First-principles data

RPBE//PBE0-D3(BJ) predicts that the gas-phase reaction TiBr4 → TiBr3 + Br (remark: not checked against measurements) has a reaction enthalpy at 298 K of 312.6 kJ/mol.
DD-PBE0 gives V_O in a-In-Ga-Zn-O (In:Ga:Zn = 3:1:1) (remark: a learned potential made the glass; not checked against measurements) a standard deviation over sites of the lowest single-hop barrier (charge +2, the vacancy moves) of 0.32 eV.